With optB88-vdW//r2SCAN+rVV10, we obtain for the reaction O-H* + Hf(NMe2)4 → O-Hf(NMe2)3* + HNMe2 (Hf(NMe2)4 = tetrakis(dimethylamido)hafnium) at a full inhibitor layer of (dimethylamino)trimethylsilane (bound by SiMe3(NMe2) + H* → SiC3H9* + C2H7N; 0.7 per nm²) on methylated amorphous SiO2 with 2.8 Si-CH3/nm² and 1.4 OH/nm² (model of SiOCH) (1.45 nm² of surface per supercell) (remark: not checked against measurements; one patch of a glass that a learned potential made; the slab may have a lower form; the top may be a constrained point on the way into the layer) a transition-state energy relative to the separated reactants of -0.62 eV.
With r2SCAN+rVV10, we obtain for the reaction Hf(NMe2)4 → Hf(NMe2)3* + NMe2* (Hf(NMe2)4 = tetrakis(dimethylamido)hafnium) at a full inhibitor layer of hexanethiol (bound by HexSH → C6H13S* + ½ H2; 6.1 per nm²) on clean (110) facet of W (1.48 nm² of surface per supercell) (remark: not checked against measurements; from a constrained structure, not a true saddle; the inhibitors move aside, over an unknown barrier) a transition-state energy relative to the separated reactants of 12.08 eV, a transition-state energy relative to the adsorbed state of 12.52 eV and an inhibitor-induced shift in transition-state energy (inhibited minus uninhibited surface, each at its best site) of 15.67 eV.
With rev-vdW-DF2//r2SCAN+rVV10, we obtain for the reaction Hf(NO3)4 → HfN4O12* (with its ring open) at a full inhibitor layer of acetylacetone (enol) (bound by Hacac → C5H7O2* + ½ H2; 2.5 per nm²), less one molecule per cell, on bare Ru(0001) (1.57 nm² cell) (remark: not checked against measurements; other bonds change too) a transition-state energy relative to the separated reactants of -4.20 eV and a reaction energy before product desorption, relative to the separated reactants of -5.44 eV.
With HSE06-D3(BJ)//r2SCAN+rVV10, we obtain for the reaction Ru(tmm)(CO)3 → Ru(tmm)(CO)2* + CO (Ru(tmm)(CO)3 = tricarbonyl(trimethylenemethane)ruthenium) at a full inhibitor layer of acetylacetone (enol) (bound by Hacac + NH2* → C5H7O2* + NH3; 3.4 per nm²), less one molecule per cell, on non-crystalline Si3N4 with 4.3 surface NH2 and 4.3 surface NH per square nanometer (1.16 nm² of surface per supercell) (remark: not checked against measurements; from a constrained structure, not a true saddle; its edge-sharing tetrahedra may be unusually reactive; one patch of a glass that a learned potential made; the slab has a lower form) a transition-state energy relative to the separated reactants of 1.39 eV, a transition-state energy relative to the adsorbed state of 1.98 eV and an inhibitor-induced shift in transition-state energy (inhibited minus uninhibited surface, each at its best site) of 0.55 eV.